DFT results

* TaW3N4 (space group C2), neutral C interstitial, 24-atom cell: DFT (PBE) density of states within about 0.4 eV of the Fermi level 0.379 states/eV per atom
* Al₃NiRu₂ (space group No. 65), point defect Au_Ru, 12.5% Au-doped, under +0.75% (001) epitaxial strain: DFT-LDA density of states within about 0.4 eV of the Fermi level 0.255 states/eV per atom
* TaNbRu2 (space group P4/mmm): RPBE density of states within about 0.4 eV of the Fermi level 0.834 states/eV per atom
* Co₆NbTa (space group No. 123), point defect Ti_Ta, 1/4 substitution: DFT (PBEsol) density of states within about 0.4 eV of the Fermi level 1.096 states/eV per atom
* Sn3Si7 (space group I-4m2): DFT (r2SCAN) density of states within about 0.4 eV of the Fermi level 0.111 states/eV per atom
* W₂GeSi₃ (space group No. 43), point defect Ga_Si (next to 3 Ge, 2 Si and 5 W), 1/12 substitution: revTPSS density of states within about 0.4 eV of the Fermi level 0.187 states/eV per atom
* Ag₃AsS₄ (silver tetrathioarsenate) (space group No. 215), point defect As_S⁰, cell size N_atoms = 32: DFT (r2SCAN) (remark: doubtful) density of states within about 0.4 eV of the Fermi level 0.203 states/eV per atom
* Mo₄SSeTe₆, point defect Va_Mo⁰ (next to 2 Mo, 1 S and 5 Te) in a sheet, cell size N_atoms = 24: DFT (r2SCAN) density of states within about 0.4 eV of the Fermi level 0.347 states/eV per atom
* Hf₃CN₂ (space group No. 164): DFT (PBE) density of states within about 0.4 eV of the Fermi level 0.278 states/eV per atom
* Al₄CuPt (space group No. 166): DFT (PBEsol) density of states within about 0.4 eV of the Fermi level 0.345 states/eV per atom
* Cu4SbAs (space group P4mm): AM05 density of states within about 0.4 eV of the Fermi level 0.313 states/eV per atom
* Al₄ZnPd (space group No. 23), point defect In_Zn, biaxial ε_∥ = -1.2% on (100), doping level 1/4: DFT (PBE) density of states within about 0.4 eV of the Fermi level 0.341 states/eV per atom
* rhombohedral elemental antimony, point defect Ge_Sb, 1/32 substitution: DFT (PBEsol) density of states within about 0.4 eV of the Fermi level 0.262 states/eV per atom
* B2 PdAl, point defect Pd_Al⁰, cell size N_atoms = 32: DFT (PBEsol) density of states within about 0.4 eV of the Fermi level 0.321 states/eV per atom
* Ni₅Zr (space group No. 216), point defect Co_Ni (16-fold site), 1/20 substitution: DFT (PBE) (remark: doubtful) density of states within about 0.4 eV of the Fermi level 1.043 states/eV per atom, spin polarisation near the Fermi level -22.49 %, net spin moment of the cell 3.426 μB
* Ge₂SiC (space group No. 156): PW91 density of states within about 0.4 eV of the Fermi level 0.167 states/eV per atom
* Ga₃InN₂As₂ (space group No. 38): DFT-LDA density of states within about 0.4 eV of the Fermi level 0.164 states/eV per atom
* anti-Th3P4-type La₄Sb₃: LAK density of states within about 0.4 eV of the Fermi level 0.851 states/eV per atom
* Au (gold) (space group No. 139), point defect Va_Au⁰, biaxially strained by +1.6% in the (001) plane, cell of 27 atoms: DFT (PBEsol) density of states within about 0.4 eV of the Fermi level 0.256 states/eV per atom
* NiCoSi₂ (space group No. 25), point defect Va_Ni⁰, cell size N_atoms = 32: MS2 density of states within about 0.4 eV of the Fermi level 0.275 states/eV per atom, spin polarisation near the Fermi level -23.75 %, net spin moment of the cell 3.587 μB, largest spin moment on one atom 0.513 μB
* GeSb₂Se₂Te₂ (space group No. 166), point defect Se_Te⁰, cell size N_atoms = 28: DFT-LDA (remark: doubtful: the cells may differ in a second way, such as a distortion that only some of them made, so their differences needn't come from the stated change) density of states within about 0.4 eV of the Fermi level 0.282 states/eV per atom
* Al₇Ni (space group No. 139), point defect Ga_Al (next to 12 Al), 14.3% Ga doping: WC density of states within about 0.4 eV of the Fermi level 0.348 states/eV per atom
* Ir₃Co (space group No. 44): DFT (PBE) density of states within about 0.4 eV of the Fermi level 1.135 states/eV per atom, spin polarisation near the Fermi level -7.52 %, largest spin moment on one atom 1.912 μB, Drude plasma energy (mean over directions) 5.939 eV, resistivity times mean free path, ρλ (mean over directions) 6.573 10⁻¹⁶ Ω m², energy of mixing from Co and Ir in the P63/mmc structure -38.17 meV/atom
* Bi₃Sr₄ (space group No. 220): BLYP (remark: doubtful) density of states within about 0.4 eV of the Fermi level 0.579 states/eV per atom
* IrNi (space group No. 123): DFT (PBEsol) density of states within about 0.4 eV of the Fermi level 1.331 states/eV per atom, Drude plasma energy (mean over directions) 7.265 eV, Drude plasma energy (in the basal plane) 7.505 eV, Drude plasma energy (along c) 6.760 eV, resistivity times mean free path, ρλ (mean over directions) 4.863 10⁻¹⁶ Ω m², resistivity times mean free path, ρλ (in the basal plane) 4.681 10⁻¹⁶ Ω m²
* MgCu2-type Ni₂Sc: DFT-LDA density of states within about 0.4 eV of the Fermi level 0.749 states/eV per atom
* Cu3Au-type Zn₃Mn: DFT (PBE) (remark: not the ground state) density of states within about 0.4 eV of the Fermi level 0.570 states/eV per atom, spin polarisation near the Fermi level -30.85 %, largest spin moment on one atom 3.001 μB [measured: Zn3Mn (α): ordered moment 2.5 μB (for Mn, neutron diffraction)]
* karelianite (vanadium trioxide): AM05 density of states within about 0.4 eV of the Fermi level 0.537 states/eV per atom, spin polarisation near the Fermi level 18.59 %, largest spin moment on one atom 0.994 μB [measured: ordered moment 1.2 μB (for V)]
* Mg₂Au₃ (space group No. 164), point defect Pb_Mg, 25% Pb doping: DFT (PBEsol) density of states within about 0.4 eV of the Fermi level 0.332 states/eV per atom
* HfTaC2 (space group R-3m), neutral Ta vacancy, 28-atom cell: DFT (r2SCAN) density of states within about 0.4 eV of the Fermi level 0.202 states/eV per atom
* FeNi3 (space group Fm-3m): WC density of states within about 0.4 eV of the Fermi level 1.190 states/eV per atom, spin polarisation near the Fermi level -54.62 %, largest spin moment on one atom 2.885 μB [measured: FeNi3 (Cu3Au type, Pm-3m): ordered moment 2.97 μB (for Fe, ordered, neutron diffraction)]
* Ti₅ZrHf₂N₄ (space group No. 38): DFT (PBEsol) density of states within about 0.4 eV of the Fermi level 0.502 states/eV per atom, energy of mixing from Zr3Ti5N4 and Hf3Ti5N4 in the Amm2 structure -0.603 meV/atom